DFT results

r²SCAN+rVV10 run on pristine Si₀.₅Ge₀.₅(100) with buckled dimers in a p(2×2) arrangement, surface Si atom (bonded to Si and 2 Ge, and to F of the adsorbate; 0.4 Å below the adsorbate-free surface's top heavy atom; one of 2 alike) beside reacted XeF2 (split into Xe (with no bond to the surface) and 2 × F (on Si)), coverage 0.82 per nm² (remark: one random arrangement of the alloy; other products may be lower) finished: interatomic distance between bonded Si atoms = 2.36 Å, length of the shortest silicon–germanium bond = 2.42 Å, Si-Ge bond length (max) = 2.51 Å, Si–F bond length to the adsorbate = 1.62 Å